Calculated properties

Q: What does ωB97M-V/SMD//B3LYP-D4 with no outer waters give for aqueous [Pb(NH3)2(H2O)2]²⁺ (distorted seesaw, singlet)?
A: The Wiberg bond order from Pb to ammonia is 0.41 and the Wiberg bond order from Pb to water is 0.21.